{"compound": "sulvanite-type Cu3TaS4", "method": "r2SCAN+rVV10", "lowest formation energy of an AB + BA antisite defect pair [eV]": 3.35}
{"compound": "silver hafnium fluoride Ag3Hf2F14", "space_group": "P-1, #2", "method": "r2SCAN", "maximum local magnetic moment [μB]": 0.61, "μ0M [T]": 0.00}
{"compound": "intermetallic CoGa2", "space_group": "P4/mmm, #123", "method": "r2SCAN", "formation energy [eV per atom]": -0.2}
{"compound": "MgCdSi2As4", "space_group": "I-4, #82", "system": "start: r²SCAN", "method": "GW (G0W0@r2SCAN)", "calculated energy band gap [eV]": 2.1}
{"compound": "plutonium silicide Pu2Si3", "space_group": "Cmcm, #63", "method": "r2SCAN", "formation energy [eV per atom]": -0.6}
{"compound": "intermetallic Ta2MoIr", "space_group": "P42/mmc, #131", "method": "r2SCAN", "cell volume per atom [A^3/atom]": 16}
{"compound": "titanium zinc oxide Ti3Zn2O", "space_group": "P4132, #213", "method": "r2SCAN", "D_calc [g/cc]": 6.11, "energy relative to competing phases [meV per atom]": -6, "cohesive energy [eV per atom]": 4.46, "DOS at EF [per eV per atom]": 0.65}
{"compound": "Nb48Si15As", "space_group": "P1, #1", "method": "r2SCAN", "modulus of rigidity [GPa]": 76, "Young modulus [GPa]": 202}
{"compound": "hcp Y", "system": "(0001) face", "method": "r2SCAN", "Ead (intact N2, r2SCAN) [eV]": -3.81}
{"compound": "Ir2Sn2Si", "space_group": "P63/mmc", "method": "r2SCAN", "D_calc [g/cc]": 11.28, "cohesive energy [eV per atom]": 5.25, "DOS at EF [per eV per atom]": 0.335}
{"compound": "mercury cadmium telluride Hg2CdTe3", "space_group": "Cc, #9", "system": "Zn(i) center", "method": "a hydrogen-like model (on r2SCAN+rVV10's band mass)", "remark": "a hydrogen-like estimate", "donor energy level below the bottom of the conduction band [eV]": 0.00, "depth of the defect's deepest level from the nearer band edge [eV]": 0.01}
{"compound": "SrCa(O2)2", "space_group": "C2, #5", "system": "(10-1) face", "method": "r2SCAN", "surface formation energy [J m-2]": 0.5}
{"compound": "Sc3Cu2Ag", "space_group": "P4/mmm", "system": "(102) surface", "method": "r2SCAN+rVV10", "vacuum work function [eV]": 3.6}
{"compound": "brownmillerite-type Ca2Co2O5", "space_group": "Pbcm, #57", "method": "r2SCAN+U", "calculated energy band gap [eV]": 0.0}
{"compound": "Ba12La7ScTi8Nb8O60", "space_group": "P3m1", "method": "r2SCAN", "D_calc [g/cc]": 6.12, "energy relative to competing phases [meV per atom]": 54, "cohesive energy [eV per atom]": 6.65}
{"compound": "platinum sulfide PtS", "space_group": "R-3m, #166", "method": "r2SCAN+rVV10", "formation energy [eV per atom]": -0.3, "lab value": "PtS (cooperite, P42/mmc): formation enthalpy -81.6 kJ/mol"}